Calculated properties

At the r2SCAN level, Pd3Te2 in Cmcm shows an energy of formation of -0.34 eV/atom.